Au2In2Sr [Pnma], relaxed using the r2SCAN functional, b the shortest axis and c the longest | LAK | mean Fermi velocity v_F 6.18 ×10⁵ m/s
α-cristobalite SiO2(101) with 4.9 single silanols per nm², reaction O-H* + B2H6 → O-B2H5* + H2 (first ligand exchange), 1.63 nm² cell | RPBE//r2SCAN+rVV10 (remark: not checked against measurements; other bonds change too) | energy change on going from the separated reactants to the separated products 0.49 eV | reaction energy ΔE, separated reactants → adsorbed products (before desorption) 0.43 eV | energy required to desorb the gaseous product 0.06 eV
a-Si:H supercell of composition H12Si108 (hydrogen atomic fraction 10%), reaction Si-Si + HF → Si-F + H-Si of one molecule with one Si-Si bond, one typical site, d(Si–Si) = 2.37 Å, attacked Si bound to 4 Si, leaving Si to 4 Si, ∠(attacked–leaving–neighbor) = 90°, 96°, 116° | r2SCAN+rVV10 (remark: barely checked against measurements; a learned potential made the glass; some cells of the glass have a lower form; probably about 0.2 eV too low, to judge by coupled cluster on molecules; the highest of 2 saddles) | energy of the activated complex relative to the free gas and the bare glass 1.28 eV
cleavage of the Ge–Si bond by HF in water for the GeH2(SiH3)-SiH3 cluster model of SiGe, direct mechanism with no adduct intermediate, 3 additional explicit waters, etchant concentration 1 mol/L | ωB97M-V/C-PCM//B3LYP-D4 (remark: this method missed its lab check; the change with temperature is unreliable; ωB97M-V's barriers for Ge and SiGe are far above those from measured etch rates) | log₁₀(k_TST/s⁻¹) per bond (80 °C, [etchant] = 1 M) -15.3
mono-Cl-terminated Si(100)-(2×1) (one Cl bonded to each dimer atom), etch step (*Si)2(*SiCl)SiCl → the surface without it + SiCl2(g) (SiCl2 leaving, with its neighbour's Cl), periodic surface cell, 1.18 nm² in area | r2SCAN+rVV10 | ZPE correction to E_a -0.11 eV
a-InGaZnO4 (cooling rate 3 K/ps), In atom (bonded to 5 O; 3.83 Å from the defect) at an O vacancy holding one H (charge +1; as H on metal; the missing O was bonded to 3 Ga; nearest metals Ga at 1.6 Å, Ga at 2.1 Å, Ga at 2.7 Å, Ga at 2.8 Å and In at 3.3 Å) | DFT-r2SCAN (remark: such values missed their lab check, which had only other elements; a learned potential made the glass; includes a lasting rearrangement of the glass) | QCC C_Q for In-115 -297 MHz | EFG asymmetry parameter η 0.57
clean (110) surface of tantalum, C atom (in CH3O; bonded to 3 H and O) of reacted MeOH (split into CH3O (on Ta) and H (on Ta)), adsorption density 0.81 nm⁻² | PBEsol ΔSCF on r2SCAN+rVV10 geometries (remark: other products may be lower) | binding energy E_b of the carbon 1s level with respect to the Fermi energy after calibration to one experimental line 286.22 eV
silicon-doped HfO2 in the polar Pca2_1 phase, Si on 6.25% of cation sites, zero stress, one Hf30Si2O64 special quasirandom structure (SQS) | DFT (LDA) | orientationally averaged static dielectric constant, clamped cell 23.8 | static relative permittivity ε_r along the long axis a at constant strain 19.0 | static relative permittivity ε_r along the b axis at constant strain 26.9 | ε_33^S (static, polar axis c) 25.4
4H-SiC [P63mc], interstitial Ta, net spin 0 μB at charge +3 and 1 μB at charge +2 | DFT-r2SCAN (remark: from an extrapolated curve; such barriers missed their lab check, and real ones can be far lower) | classical thermal barrier for electron capture from the 1D configuration-coordinate model, starting charge state +3 1.50 eV
free-standing (100) slab of tetragonal (P42/nmc) HfO2 with 8 cation layers, indices based on a 3.6 × 3.6 × 5.2 Å unit cell, F substituted for 2 O per 37 Å² on each face, 2 F per O removed | one-shot HSE06 on r2SCAN+rVV10 orbitals and geometries (remark: not checked against measurements; it may have no barrier to the lower form; only metastable) | γ_surf (mean of both faces, relative to the crystal and free HF and H2O at 0 K) -0.44 J m-2 | energy with respect to the bulk monoclinic (P21/c) phase and isolated HF and H2O molecules at 0 K 28.7 meV per cation
Cd2Lu [P6/mmm] | DFT-r2SCAN (remark: not checked against measurements; the lattice has imaginary phonons at 295 K in one or more functionals) | G/A (ballistic) across (0001) 0.827 ×10¹⁵ S/m² | G/A (ballistic) across (10-10) 0.586 ×10¹⁵ S/m² | G/A (ballistic) across (11-20) 0.604 ×10¹⁵ S/m² | G/A (ballistic) across (10-11) 0.798 ×10¹⁵ S/m² | orientation-averaged ballistic conductance per unit area 0.710 ×10¹⁵ S/m²
copper [Fm-3m], W_Cu–P_Cu defect pair, cell with 108 lattice sites, actual separation 3.62 Å, nominal site separation 3.57 Å, 4 mutual host neighbours | DFT-r2SCAN (remark: this method missed its lab check on indium's pairs in Cu and Ag) | pair binding energy (positive when binding is favorable) -0.162 eV
the reaction HCOOH* → CHOH* + O* on Ru(0001) | harmonic transition-state theory on RPBE//rev-vdW-DF2 | log10(k_f/s⁻¹) at 200 °C 2.6 | log10(k_f/s⁻¹) at 300 °C 4.3 | log10(k_f/s⁻¹) at 400 °C 5.4 | 300 °C reverse rate constant per site at unit coverages, log10(k/s⁻¹) 3.8 | log10 of the reactive sticking probability at 300 °C -10.9
Rh(acac)(CO)2/H2 thermal ALD process for Rh on Rh(211), doses: 10 Pa for 2 s then 100 Pa for 10 s, with 5 s purges, acac: acetylacetonate | a mean-field microkinetic model on r2SCAN+rVV10//rev-vdW-DF2 (worse than guessing on published processes) (remark: this model missed its lab check; every site acts as a step edge in the model; the precursor already loosens a ligand as it lands; the model has no sink for the precursor's carbon, so any that stays limits growth; saturation is unsure, as dense layers rebuild the surface; the slab's lower magnetic state isn't used; self-limited growth) | net Rh atom uptake per ALD cycle at 200 °C 3.7 atoms/nm² | net Rh atom uptake per ALD cycle at 300 °C 3.6 atoms/nm² | net Rh atom uptake per ALD cycle at 400 °C 3.8 atoms/nm²
hydroxylated (0001) surface of α-Al2O3 with a bridging OH density of 15.3 nm⁻², reaction O-H* + O-GaEt2* → (O)2GaEt* + C2H6 (later ligand exchange; following O-H* + GaEt3 → O-GaEt2* + C2H6; the grafted Ga is bonded to one O and one OH of the surface), slab model with a 1.37 nm² lateral cell | r2SCAN+rVV10 | r(Ga-O), bond formed, in the product geometry 1.83 angstrom
*MoO2Br2 + *H → *MoO2Br + *HBr on Mo(111) | harmonic transition-state theory on RPBE//rev-vdW-DF2 (remark: probably too high; no saddle, and the path may rise further) | log10 of the forward rate constant in site⁻¹ s⁻¹ at 200 °C and unit coverages -8.1 | log10 of the forward rate constant in site⁻¹ s⁻¹ at 300 °C and unit coverages -4.0 | log10 of the forward rate constant in site⁻¹ s⁻¹ at 400 °C and unit coverages -1.2 | 300 °C reverse rate constant per site at unit coverages, log10(k/s⁻¹) 9.9